First-principles data

an O vacancy near the interface of SiO2 on relaxed Si0.25Ge0.75(001), 0.1 Å into the Si0.25Ge0.75 from interface 1, total charge 0, reaction: Si-Si + H2 → Si-H + H-Si; HISS + transition-state theory with a kT/h prefactor (remark: one path at one site in one model; the reactants have a lower arrangement; not checked against measurements); log10 of the forward rate constant (s⁻¹) from the ZPE-corrected barrier at 125 °C -7.8; log10 of the forward rate constant (s⁻¹) from the ZPE-corrected barrier at 400 °C 0.9
oxygen vacancy (V_O) close to the interface between amorphous HfO$_{2}$ and amorphous InGaZnO$_{4}$, 0.5 Å into the amorphous InGaZnO4 from interface 2, total charge +2, reaction: H in the O vacancy + H on a nearby anion → the vacancy + H2; r2SCAN + transition-state theory with a kT/h prefactor (remark: one path at one site in one model; the reactants have a lower arrangement; not checked against measurements); log10 of the forward rate constant (s⁻¹) from the ZPE-corrected barrier at 125 °C 8.0; log10 of the forward rate constant (s⁻¹) from the ZPE-corrected barrier at 400 °C 10.2
Si DB with three O nearest neighbours near the Si(001)/SiO$_{2}$ interface (model #3), 3.6 Å into the amorphous SiO2 from interface 2, total charge 0, reaction: Si• + HCl → Si-Cl + H; HISS + transition-state theory with a kT/h prefactor (remark: one path at one site in one model; the released atom ends up bonded, not free; not checked against measurements); log10 of the forward rate constant (s⁻¹) from the ZPE-corrected barrier at 125 °C 6.6; log10 of the forward rate constant (s⁻¹) from the ZPE-corrected barrier at 400 °C 9.4
threefold-coordinated Si atom with one dangling bond and three C neighbours, near the interface between SiO$_{2}$ and the polar (0001) and (000-1) faces of 4H-SiC (model no. 3), 0.6 Å into the 4H-SiC from interface 1, the Si face, (0001), of 4H-SiC against SiO2, total charge 0, reaction: Si• + H2 → Si-H + H; HISS + transition-state theory with a kT/h prefactor (remark: one path at one site in one model; the released atom ends up bonded, not free; the reactants have a lower arrangement; the same calculation in HSE06 missed its lab check); log10 of the forward rate constant (s⁻¹) from the ZPE-corrected barrier at 125 °C 6.5; log10 of the forward rate constant (s⁻¹) from the ZPE-corrected barrier at 400 °C 9.4